Simulation summary

amorphous InGaZnO_x (In/Ga/Zn molar ratio 4/2/3), 96 O atoms, pristine structure from quench run 3 by r2SCAN with semicore states (remark: such values missed their lab check; a learned potential made the glass) => site-averaged absolute value of C_Q for ¹⁷O (all O sites) 3.49 MHz, average absolute ¹⁷O NQCC (C_Q) across the 46 sites bonded to 3 metal cations 4.70 MHz, average absolute ¹⁷O NQCC (C_Q) across the 50 sites bonded to 4 metal cations 2.37 MHz
a free-standing (110) film of 8 cation layers cut from polar orthorhombic (Pca21) Hf0.5Zr0.5O2, polar axis c, Hf and Zr in alternate planes, with 2 H2O taken up on each face per 37 Å² cell by PBEsol on r2SCAN+rVV10 geometries (remark: the same calculation in r2SCAN+rVV10 missed its lab check) => surface energy per unit area (mean of both faces, relative to the crystal and free H2O at 0 K) 0.07 J/m², E_ads per H2O on the clean slab (negative if exothermic) -1.742 eV
amorphous SiO2 with a surface OH density of 4.1 nm⁻², Si atom (in C6H14NSi; bonded to N and 2 C, and to O of the surface) of the adsorbed product of the step O-H* + SiMe3(NC4H8) → O-SiMe2(NC4H8)* + CH4, at a coverage of 0.69/nm² by HSE06 ΔSCF on r2SCAN+rVV10 geometries (remark: its lab check passed, but had no case like this; one small patch, and a learned potential made the glass; the surface is metastable, as it has a lower form; the product may have lower forms) => Si 2p3/2 core-level binding energy (CLBE, from the surface's pre-adsorption vacuum level, aligned to one measured peak) 107.06 eV, Si 2p3/2 chemical shift referenced to the substrate's own Si 2p3/2 line -1.85 eV
alpha-Al2O3, P on the O site (P_{O}), net magnetization 0 μB (q = +1), 1 μB (q = 0) by DD-r2SCAN (remark: a lower electronic state was found; other motions may carry the capture; one vibration describes it poorly; such barriers missed their lab check, and real ones can be far lower) => non-radiative hole-capture barrier by Marcus theory, starting from charge state 0 0.31 eV